Relaxed structures from a DFT study of O on C's site next to Sc on Si's site in SiC (P63mc); 4H polytype, on the C site with 4 Si at 1.88 to 1.90 Å and the Si site with 4 C at 1.88 to 1.89 Å

They can include metastable forms, forms that only their symmetry keeps from distorting, and reference structures, such as a clean host or a free molecule. Many lattices were held, and may come from another functional. Learned potentials proposed many of the starting structures, and made any amorphous part.

A supercell with the defect (79 C, 1 O, 1 Sc and 79 Si atoms, charge +1), relaxed in r2SCAN:
160
Lattice="-6.1558 10.6622 0 7.6948 -2.6655 -10.0772 -12.3116 -5.3311 0" pbc="T T T"
Si -4.612 -7.984 -10.073
Si -3.085 -5.326 -10.075
Si -0.027 -5.316 -10.068
Si -4.619 -2.684 -10.074
Si -1.539 -2.664 -10.075
Si 1.539 -2.653 -10.073
Si -3.061 -0.042 -10.076
Si 6.151 -0.01 -10.076
Si -4.757 2.64 -10.064
Si -7.726 2.666 -10.074
Si 0.049 5.334 -10.075
Si -3.122 5.457 -10.061
C -6.156 -5.336 -8.184
C -3.08 -5.328 -8.184
C -7.687 -2.665 -8.188
C -4.617 -2.67 -8.183
C -1.539 -2.665 -8.185
C 1.543 -2.67 -8.189
C 4.618 -2.674 -8.193
C -9.229 0.002 -8.19
C -6.149 0.004 -8.194
C -3.078 -0.003 -8.19
C 0.006 -0.004 -8.189
C 3.081 -0.003 -8.19
C -10.771 2.671 -8.184
C -7.696 2.671 -8.186
C -4.598 2.68 -8.219
C 1.548 2.664 -8.189
C -6.162 5.333 -8.185
C -3.079 5.306 -8.217
C 0.006 5.332 -8.189
C -1.534 2.663 -8.066
Si -4.616 -6.218 -7.552
Si -6.157 -3.556 -7.559
Si -3.078 -3.554 -7.553
Si -0.002 -3.548 -7.555
Si -7.694 -0.889 -7.561
Si -4.613 -0.891 -7.561
Si -1.534 -0.885 -7.559
Si 1.54 -0.887 -7.557
Si 4.615 -0.891 -7.561
Si -9.236 1.775 -7.556
Si -6.16 1.775 -7.564
Si 3.081 1.777 -7.56
Si -4.626 4.448 -7.557
Si 1.544 4.438 -7.557
Si -3.077 7.112 -7.559
Si 0.005 7.104 -7.558
Si -3.057 1.771 -7.544
Si 0.003 1.777 -7.55
Si -7.706 4.448 -7.548
Si -1.521 4.427 -7.543
C -7.7 -6.225 -5.663
C -9.232 -3.555 -5.663
C -6.16 -3.554 -5.662
C -10.773 -0.888 -5.662
C -7.695 -0.885 -5.666
C -4.62 -0.887 -5.665
C -1.54 -0.883 -5.666
C 1.539 -0.892 -5.663
C -12.313 1.777 -5.667
C -9.234 1.779 -5.664
C -6.151 1.783 -5.676
C -3.092 1.77 -5.652
C 0.012 1.771 -5.65
C -4.613 4.44 -5.672
C -1.54 4.457 -5.652
C -6.156 7.109 -5.664
C -3.08 7.102 -5.669
C -3.08 -3.553 -5.65
C -10.774 4.447 -5.648
C -7.704 4.451 -5.644
Si -6.167 -5.332 -5.06
Si -4.622 -2.658 -5.061
Si -1.537 2.664 -5.05
Si -10.772 -2.666 -5.037
Si -7.701 -2.661 -5.047
Si -1.534 -2.656 -5.045
Si -12.31 0.001 -5.036
Si -9.236 0.001 -5.04
Si -6.157 0.005 -5.048
Si -3.078 -0.001 -5.038
Si 0.003 0.002 -5.037
Si 3.072 0 -5.044
Si -10.776 2.659 -5.046
Si -7.693 2.664 -5.045
Si -4.615 2.664 -5.035
Si -9.241 5.338 -5.019
Si -6.149 5.332 -5.042
Si -3.074 5.33 -5.034
Si -4.617 7.996 -5.04
Si -1.539 7.991 -5.044
C -9.243 -5.331 -3.153
C -7.703 -2.659 -3.152
C -4.63 -2.651 -3.15
C -6.157 0.007 -3.159
C -13.852 2.666 -3.152
C -10.783 2.657 -3.164
C -7.685 2.663 -3.167
C -1.541 2.661 -3.155
C -6.144 5.325 -3.165
C -7.69 8.009 -3.164
C -10.773 -2.663 -3.147
C -12.312 -0.004 -3.149
C -9.234 0.004 -3.149
C -3.08 -0.005 -3.148
C 0 0.001 -3.15
C -4.616 2.666 -3.15
C -12.334 5.334 -3.148
C -9.255 5.344 -3.052
C -3.076 5.33 -3.149
C -4.616 7.994 -3.149
Si -10.829 6.251 -2.651
Si -10.78 -4.437 -2.521
Si -7.725 -4.432 -2.533
Si -12.317 -1.782 -2.52
Si -9.244 -1.77 -2.519
Si -6.177 -1.757 -2.533
Si -3.067 -1.777 -2.534
Si -13.846 0.884 -2.521
Si -10.778 0.879 -2.516
Si -7.694 0.89 -2.518
Si -4.615 0.89 -2.522
Si -1.538 0.887 -2.523
Si -12.31 3.544 -2.536
Si -9.234 3.493 -2.514
Si -15.392 3.553 -2.521
Si -6.153 3.554 -2.52
Si -3.074 3.552 -2.52
Si -4.608 6.217 -2.513
Si -7.638 6.25 -2.512
Si -6.149 8.893 -2.516
C -9.222 3.353 -0.685
C -7.51 6.309 -0.683
O -11.052 6.378 -0.74
C -10.777 -4.43 -0.625
C -12.321 -1.791 -0.623
C -9.242 -1.773 -0.623
C -6.179 -1.768 -0.634
C -13.829 0.895 -0.625
C -10.791 0.857 -0.621
C -7.678 0.861 -0.625
C -4.612 0.881 -0.626
C -1.544 0.875 -0.625
C -6.147 3.55 -0.627
C -15.381 3.561 -0.625
C -12.279 3.585 -0.638
C -3.07 3.553 -0.624
C -13.884 6.235 -0.634
C -4.572 6.217 -0.621
C -9.242 8.838 -0.636
C -6.135 8.918 -0.621
Sc -9.294 5.365 -0.122
Si -15.367 0.001 0
Si -3.079 -0.003 0.001
Si -7.68 2.638 -0.003
Si -16.921 2.663 -0.001
Si -13.849 2.665 0
Si -4.611 2.667 -0.001
Si -6.115 5.335 -0.002
